Simulation summary

compound	system	theory	remark	reacting Ru-O distance at the transition state [Å]	reacting Ru-C distance at the transition state [Å]
β-Si₃N₄(0001) slab carrying 6.0 OH and 6.0 NH surface groups per nm²	reaction Ru(tmm)(CO)3 → Ru(tmm)(CO)2* + CO (Ru(tmm)(CO)3 = tricarbonyl(trimethylenemethane)ruthenium) at a full inhibitor layer of (dimethylamino)trimethylsilane (bound by SiMe3(NMe2) + H* → SiC3H9* + C2H7N; 2.0 per nm²), less one molecule per cell,, 1.50 nm² cell	r²SCAN+rVV10	an unconfirmed saddle; the slab has a lower form	2.68	2.64